DFT results

SevenNet-0+D3(BJ) (machine-learned potential) predicts that the (100) facet of SiGeN₂O (P2₁) (9.7 Å thick layer) has a specific surface energy of 1.8 J m⁻². PET-MAD-S 1.6 (machine-learned potential) gives the (010) facet of SnGeSb₂Te₅ (Cm) (6.2 Å thick layer) a specific surface energy of 0.1 J m⁻². PBE gives the (11-20) facet of InAlAsSb (R3m) (6.6 Å thick layer) a specific surface energy of 0.5 J m⁻². PET-MAD-S 1.6+D3(BJ) (machine-learned potential) gives the (100) facet of GaAl₂P₃ (I-4m2) (7.7 Å thick layer) a specific surface energy of 1.1 J m⁻². PBE gives the (0001) facet of β-Ge₃N₄ (P6₃/m) (4.6 Å thick layer) (remark: doubtful: it includes the strain energy of another functional's geometry) a specific surface energy of 2.0 J m⁻². PBE predicts that the (11-20) facet of GeSiCSn (R3m) (5.6 Å thick layer) has a specific surface energy of 1.1 J m⁻². PET-OMAD-S (machine-learned potential) gives the (11-20) surface of Al2PAs (R3m) (4.0 Å film) a specific surface energy of 0.8 J m⁻². PET-OMAD-S (machine-learned potential) predicts that the (11-20) facet of ZrWC₂ (P-6m2) (9.1 Å thick layer) has a specific surface energy of 2.7 J m⁻². MACE-MPA-0 (machine-learned potential) gives the (10-10) surface of wurtzite CdSe (P63mc) (15.2 Å film) a specific surface energy of 0.2 J m⁻². PBEsol predicts that the (10-10) facet of ZrVN₂ (R-3m) (5.4 Å thick layer) has a specific surface energy of 2.3 J m⁻². SCC-DFTB (tight binding) predicts that the (001) facet of β-tin Si (I4₁/amd) (4.6 Å thick layer) (remark: doubtful) has a specific surface energy of 0.8 J m⁻². Experiment gives Si (Fd-3m) a surface energy of 1.24 J/m². optB86b-vdW predicts that the (11-20) facet of high-pressure rhombohedral KO₃Cl (17.1 Å thick layer) (remark: doubtful: it includes the strain energy of another functional's geometry) has a specific surface energy of 0.3 J m⁻². r2SCAN gives the (001) facet of baddeleyite-type TiO₂ (P2₁/c) (10.0 Å thick layer) a specific surface energy of 0.9 J m⁻². As measured, TiO2 (rutile, P42/mnm) has a mean surface energy of 2.2 J/m² (calorimetry). SevenNet-l3i5 (machine-learned potential) predicts that the (010) facet of MgBe₃O₄ (Cm) (7.1 Å thick layer) has a specific surface energy of 0.8 J m⁻². WC predicts that the (100) facet of Ga₂AlAsSb₂ (Imm2) (8.6 Å thick layer) (remark: doubtful: it includes the strain energy of another functional's geometry) has a specific surface energy of 0.6 J m⁻². LDA gives the (11-20) facet of ScTlS₂ (P6₃/mmc) (9.3 Å thick layer) (remark: doubtful: it includes the strain energy of another functional's geometry) a specific surface energy of 0.8 J m⁻². SevenNet-l3i5 (machine-learned potential) predicts that the (11-20) facet of FePd (R-3m) (9.3 Å thick layer) has a specific surface energy of 1.4 J m⁻². PET-OMat-S (machine-learned potential) predicts that the (0001) facet of ilmenite-type ZnSnO₃ (9.5 Å thick layer) has a specific surface energy of 0.4 J m⁻². PET-OMAD-S (machine-learned potential) predicts that the (11-20) facet of ordered Hg₀.₅Zn₀.₅Se (P3m1) (6.2 Å thick layer) has a specific surface energy of 0.2 J m⁻². SevenNet-0 (machine-learned potential) predicts that the (110) facet of B2 RuAl (Pm-3m) (6.3 Å thick layer) has a specific surface energy of 2.4 J m⁻². PET-OMat-S+D3(BJ) (machine-learned potential) gives the (11-20) surface of In3AlP4 (P3m1) (4.1 Å film) a specific surface energy of 0.7 J m⁻². LDA gives the (11-20) facet of In₃AsSb₂ (P3m1) (4.5 Å thick layer) (remark: doubtful: it includes the strain energy of another functional's geometry) a specific surface energy of 0.5 J m⁻². PBE predicts that the (110) facet of WGeSi (I4mm) (4.6 Å thick layer) (remark: doubtful: it includes the strain energy of another functional's geometry) has a specific surface energy of 1.8 J m⁻². PBE gives the (100) facet of PtPdSi₂ (Pmn2₁) (7.1 Å thick layer) (remark: doubtful: it includes the strain energy of another functional's geometry) a specific surface energy of 1.5 J m⁻². PBEsol gives the (11-20) facet of Sn₄GeSeTe₄ (R3m) (8.7 Å thick layer) a specific surface energy of 0.3 J m⁻². PBE predicts that the (001) facet of AlTaO₄ (C2/m) (6.2 Å thick layer) (remark: doubtful: it includes the strain energy of another functional's geometry) has a specific surface energy of 0.7 J m⁻². WC predicts that the (110) facet of ordered Sc₀.₅In₀.₅N (P4/mmm) (4.6 Å thick layer) has a specific surface energy of 1.1 J m⁻². WC predicts that the (010) facet of SnGe₄STe₄ (Cm) (6.3 Å thick layer) (remark: doubtful: it includes the strain energy of another functional's geometry) has a specific surface energy of 0.4 J m⁻². MACE-MPA-0 (machine-learned potential) predicts that the (110) surface of MgO (Fm-3m) (16.4 Å film) has a specific surface energy of 2.0 J m⁻². In experiments on MgO (Fm-3m), the mean surface energy is 1 J/m² (298 K, in vacuum). PBE gives the (110) surface of Pb4TeSSe2 (P4mm) (6.1 Å film) (remark: doubtful: it includes the strain energy of another functional's geometry) a specific surface energy of 0.1 J m⁻². EAM (force field) predicts that the (0001) surface of dhcp Co (P63/mmc) (4.0 Å film) has a specific surface energy of 3.1 J m⁻². Measurements on Co (Fm-3m) find a mean surface energy of 2.282 J/m² (high temperature, near melting point). PET-OMat-S (machine-learned potential) gives the (11-20) facet of Ga₂AlAs₂Sb (P3m1) (8.3 Å thick layer) a specific surface energy of 0.5 J m⁻².